| Crystal | Space group | Method | Result |
|---|---|---|---|
| magnesium manganese sulfide (MgMn₅S₈) | I4̄m2, No. 119 | r2SCAN | (ρλ)_max (worst transport axis) 60.6 ×10⁻¹⁶ Ω m²; transport spin polarization 9 % |
| Sc₃CI₅ | P1̄, No. 2 | r2SCAN+rVV10 | mean Sc Bader volume 11.7 Å^3; mean C Bader volume 14.7 Å^3; mean I Bader volume 44.1 Å^3 |